PtSTe/MoO3 bilayer by HSE06 with r2SCAN's spin-orbit shift (remark: unreliable, as it has next to no gap) => calculated energy gap of MoO3 3.04 eV, calculated energy gap of PtSTe 1.23 eV
YOBr on PtTe2 by r2SCAN+rVV10 with HSE06 band edges (remark: this method failed a lab check: barrier for holes) => valence band lineup (PtTe2 measured from YOBr) 3.52 eV
double-layer HfS2 by r2SCAN+rVV10 => k_n 59.6 GPa/nm, shear stiffness K_s 16.2 GPa/nm, z_min(upper-layer nuclei) − z_max(lower-layer nuclei) 3.02 Å
P21/m Bi2In4S9(001) on Cc Cu2GeSe3(010) by r2SCAN+rVV10 with HSE06 band edges => valence band lineup (Bi2In4S9 measured from Cu2GeSe3) -1.54 eV, conduction band lineup (Bi2In4S9 measured from Cu2GeSe3) 0.280 eV
rhombohedral InSe(0001)/cubic GeTe(100) interface, fit 2 by r2SCAN+rVV10 with HSE06 band edges => valence band lineup (InSe measured from GeTe) -1.33 eV, conduction band lineup (InSe measured from GeTe) -0.484 eV
Fm-3m TiN(100) on Imma Zn2SnO4(001) [spinel (100)] by r2SCAN+rVV10 with HSE06 band edges (remark: this method failed a lab check: a barrier's change between two metals on one substrate) => Schottky barrier height for electrons -0.187 eV, Schottky barrier height for holes 3.00 eV
La3InTe2 [Immm, #71] by DFT-r2SCAN => work of adhesion at the interface with Ag(001) calculated with the r2SCAN functional 1.04 J/m^2, interfacial energy with Ag(001) (r2SCAN) 0.51 J/m^2, ratio of work of adhesion to work of cohesion for the interface with Ag(001) (DFT-r2SCAN) 0.52
WSTe on SnS by r2SCAN+rVV10 with HSE06 band edges (remark: this method failed a lab check: barrier for holes) => valence band lineup (SnS measured from WSTe) -0.414 eV
orthorhombic Sr3GeO(010)/trigonal SiO2(01-11) interface by r2SCAN+rVV10 with HSE06 band edges => valence band lineup (Sr3GeO measured from SiO2) 6.32 eV, conduction band lineup (Sr3GeO measured from SiO2) -0.891 eV
tetragonal SrO2(001)/cubic Si(100) junction by r2SCAN+rVV10 => work of separation (WoS) 3.76 J/m^2, shortest nearest-neighbor distance across the interface 1.58 Å, interface dipole barrier -1.02 eV
Pm-3m NdCd(110) on C2/m Al2O3(100) by r2SCAN+rVV10 => shortest nearest-neighbor distance across the interface 2.69 Å, interface dipole barrier 0.622 eV
Al(111) on a SrF2(111) (fluorite structure) substrate by r2SCAN+rVV10 with HSE06 band edges => Schottky barrier height for electrons 2.09 eV
cubic AuZn(111)/hexagonal NiSb(0001) junction, fit 4 by r2SCAN+rVV10 => shortest nearest-neighbor distance across the interface 2.36 Å
inverse perovskite Sr3GeO [Pnma, #62] by DFT-r2SCAN => formation energy -1.60 eV atom⁻¹
P42/mnm MgH2(110) on P-4m2 InGaAs2(100) [zincblende (110)] by r2SCAN+rVV10 => work of separation (WoS) 0.526 J/m^2, shortest nearest-neighbor distance across the interface 1.63 Å, interface dipole barrier -0.167 eV
BaNi2Si2 [Cmcm, #63] by r2SCAN, for its lowest face => surface energy γ 0.85 J/m^2